First-principles data

- Ca6SnO8 [Fm-3m], under 3 GPa: DFT-HSE06 calculated band-gap energy 5.02 eV
- 8H-silicon carbide, +3% strain applied along the [0001] axis: DD-r²SCANH calculated band-gap energy 2.85 eV [experiment: unstrained SiC (8H, P63mc): band gap = 2.86 eV (indirect, exciton gap)]
- NaGaH [R-3m]: DFT-HSE06 calculated band-gap energy 0.39 eV
- LaTaSe4 [Cmc2_1]: SG4 calculated band-gap energy 0.00 eV